Computed values

## an O vacancy near the interface of HfO2/SiO2 on Si(001), 0.8 Å into the amorphous SiO2 from interface 3, the second interface of SiO2 with HfO2, total charge +1, reaction: H in the O vacancy → the vacancy + H on a nearby anion
HSE06 + transition-state theory with a kT/h prefactor results
remark: one path at one site in one model; the products have a lower arrangement; not checked against measurements
log10 of the reverse-reaction rate per second with zero-point vibrational energy correction, 125 °C: 10.4
log10 of the reverse-reaction rate per second with zero-point vibrational energy correction, 400 °C: 11.7

## SiO2/Si0.75Ge0.25(110) strained to Si, Si dangling bond (backed by three Si, a centre of the Pb family) near the interface, 0.9 Å into the Si0.75Ge0.25 from interface 1, total charge 0, reaction: Si• + H2O → Si-OH + H
LC-ωPBE + transition-state theory with a kT/h prefactor results
remark: one path at one site in one model; the bonds that change differ from those named; the released atom ends up bonded, not free; not checked against measurements
log10 of the reverse-reaction rate per second with zero-point vibrational energy correction, 125 °C: 1.5
log10 of the reverse-reaction rate per second with zero-point vibrational energy correction, 400 °C: 6.4

## near-interface oxygen vacancy in a-Al2O3/a-InGa3Zn2O8, 2.6 Å into the amorphous InGa3Zn2O8 from interface 1, total charge +1, reaction: H in the O vacancy → the vacancy + H on a nearby anion
HISS + transition-state theory with a kT/h prefactor results
remark: one path at one site in one model; the products have a lower arrangement; not checked against measurements
log10 of the reverse-reaction rate per second with zero-point vibrational energy correction, 125 °C: 3.4
log10 of the reverse-reaction rate per second with zero-point vibrational energy correction, 400 °C: 7.5

## near-interface regular Zn–O bond, a-Al2O3 on a-In3GaZn2O8, 0.6 Å into the amorphous In3GaZn2O8 from interface 2, total charge 0, reaction: Zn-O + H2 → Zn-H + H-O
r²SCAN + transition-state theory with a kT/h prefactor results
remark: one path at one site in one model; may include a change elsewhere in the stack; not checked against measurements
log10 of the reverse-reaction rate per second with zero-point vibrational energy correction, 125 °C: 0.6
log10 of the reverse-reaction rate per second with zero-point vibrational energy correction, 400 °C: 5.9

## regular homopolar Si-Si bond near the Si4O5N2/Si(001) interface, 0.1 Å into the amorphous Si4O5N2 from interface 2, total charge +1, reaction: Si-H-Si → Si-Si + H on a nearby anion
HSE06 + transition-state theory with a kT/h prefactor results
remark: one path at one site in one model; an end point may not be fully relaxed; more than one step, with one saddle converged; the products have a lower arrangement; not checked against measurements
log10 of the reverse-reaction rate per second with zero-point vibrational energy correction, 125 °C: 2.6
log10 of the reverse-reaction rate per second with zero-point vibrational energy correction, 400 °C: 7.0

## near-interface oxygen vacancy in a-Al2O3/a-InGaZnO4, 1.4 Å into the amorphous Al2O3 from interface 2, total charge +2, reaction: H in the O vacancy + H on a nearby anion → the vacancy + H2
HISS + transition-state theory with a kT/h prefactor results
remark: one path at one site in one model; the end differs between HSE06 and r2SCAN; not checked against measurements
log10 of the reverse-reaction rate per second with zero-point vibrational energy correction, 125 °C: 6.2
log10 of the reverse-reaction rate per second with zero-point vibrational energy correction, 400 °C: 9.2

## a C dangling bond (backed by three Si) near the interface of SiO2 on the polar faces of 4H-SiC, 0.8 Å into the 4H-SiC from interface 2, the C face, (000-1), of 4H-SiC against SiO2, total charge 0, reaction: C-H + H2O → C-OH + H2
HISS + transition-state theory with a kT/h prefactor results
remark: one path at one site in one model; an end point may not be fully relaxed; not checked against measurements
log10 of the reverse-reaction rate per second with zero-point vibrational energy correction, 125 °C: -40.2
log10 of the reverse-reaction rate per second with zero-point vibrational energy correction, 400 °C: -18.3

## regular O site near the interface between amorphous InGaZnO4 and amorphous HfO2 on top of it, 6.4 Å into the amorphous InGaZnO4 from interface 1, total charge +1, reaction: O-H → H on another O, sought towards the channel's middle
r²SCAN + transition-state theory with a kT/h prefactor results
remark: one path at one site in one model; not checked against measurements
log10 of the reverse-reaction rate per second with zero-point vibrational energy correction, 125 °C: 9.8
log10 of the reverse-reaction rate per second with zero-point vibrational energy correction, 400 °C: 11.3